Computed values

crystal, symmetry, case, theory, DOS near EF (about ±0.4 eV) [states/eV per atom]
Nb2CuSn intermetallic, P4/mmm, "neutral Cu-site vacancy (V(Cu)), 32 atoms per supercell", optPBE-vdW, 0.563
yttrium palladium boride Y2Pd6B, P4/mmm, "neutral Pd-site vacancy (V(Pd)) (13-fold site), 36 atoms per supercell", optB88-vdW, 0.356